Hf₀.₅Zr₀.₅O₂ in the tetragonal P42/nmc structure with Yb replacing 12.5% of the cations, charge-balanced by vacancies on 3.12% of the O sites, stress-free, one quasi-random Hf14Zr14Yb4O62 cell by r2SCAN+rVV10 -> Q_Bader(Yb), mean 2.23 e, Q_Bader(Hf), mean 2.74 e, Q_Bader(Zr), mean 2.69 e, Q_Bader(O), mean -1.37 e